{"compound": "HfZrO4", "space_group": "#7", "method": "DFT (LDA)", "remark": "doubtful: it includes the strain energy of another functional's geometry", "energy of formation [eV per atom]": -3.98}
{"compound": "rhombohedral Bi", "space_group": "R-3m", "system": "Sn substituting for Bi, 12.5% Sn", "method": "DFT (PBE)", "lattice constant a [Å]": 4.531, "lattice constant c [Å]": 12.10, "mean distance from the doped site to its 3 nearest neighbours [Å]": 3.106, "change in volume per atom [%]": -2.636}
{"compound": "HfSnGe2O8", "space_group": "#82", "method": "DFT (PBEsol)", "energy of formation [eV per atom]": -2.15}
{"compound": "CoNiF4", "space_group": "#65", "method": "r2SCAN+rVV10", "density of states within about 0.2 eV of the Fermi level [states/eV per atom]": 0.842, "spin polarisation near the Fermi level [%]": -100, "largest spin moment on one atom [μB]": 2.768}
{"compound": "In2Ga2SSe3", "space_group": "#8", "system": "isolated sheet, 1 layer", "method": "PET-OMat-S+D3(BJ) (machine-learned potential)", "energy of formation [eV per atom]": -0.47}
{"compound": "Ir2PtNiSi4", "space_group": "#6", "system": "substitutional Ru on the Ir site (next to 2 Ir, 2 Ni and 6 Si), 1 in 8", "method": "DFT (PBEsol)", "substitution energy [eV]": 0.40}
{"compound": "In2AlAs3 (11-20) surface", "space_group": "#156", "system": "6.3 Å film", "method": "DFT (PBEsol)", "electron affinity [eV]": 4.71}
{"compound": "WMoTe4", "system": "substitutional Sb on the Te site (site 2 of 4) in a sheet, 1 in 24", "method": "DFT (r2SCAN)", "density of states within about 0.4 eV of the Fermi level [states/eV per atom]": 0.232}
{"compound": "SiGeO4", "space_group": "#65", "method": "PBE0@PBE", "calculated band gap [eV]": 5.28}
{"compound": "InAl2N3", "space_group": "#36", "system": "substitutional O on the N site (next to 4 Al), 8.33% O", "method": "DFT (PBE)", "calculated widest gap near the Fermi level [eV]": 1.293, "calculated gap between filled and empty levels [eV]": 0.000}
{"compound": "GaTe", "system": "neutral Ga vacancy in a sheet, 36-atom cell", "method": "DFT (PBEsol)", "calculated widest gap near the Fermi level [eV]": 0.876, "calculated gap between filled and empty levels [eV]": 0.000}
{"compound": "α-Sc (0001) surface", "system": "10.2 Å film", "method": "rSCAN", "work function [eV]": 3.80, "experiment": "Sc (hcp, P63/mmc): work function 3.5 eV"}
{"compound": "MoWSeTe3", "space_group": "Pmm2", "method": "rev-vdW-DF2", "energy of mixing from Mo2SeTe3 and W2SeTe3 in the Pmm2 structure [meV/atom]": -3.340}
{"compound": "TiCo6Ge6", "space_group": "#191", "method": "PET-OMat-S (machine-learned potential)", "volume [Å³ per atom]": 13.0}
{"compound": "InGaPAs", "space_group": "#8", "method": "DFT (PBEsol)", "highest zone-centre vibration of the computed cell [cm⁻¹]": 346.9}
{"compound": "BiSb3Se2Te4", "space_group": "#8", "method": "PET-MAD-S 1.6+D3(BJ) (machine-learned potential)", "volume [Å³ per atom]": 31.4}